| crystal | space group | method | density of states within about 0.2 eV of the Fermi level [states/eV per atom] | mean Fermi velocity [10⁵ m/s] |
|---|---|---|---|---|
| rhombohedral Sn2GeSi | R3m | r²SCAN | 0.154 | 4.880 |